Calculated properties

WC gives ordered Ba0.5Sr0.5Nb2O6 (space group P2/m, no. 10) (remark: doubtful: it includes the strain energy of another functional's geometry) an energy of mixing from BaNb2O6 and SrNb2O6 in the Pbam structure of 3.477 meV/atom.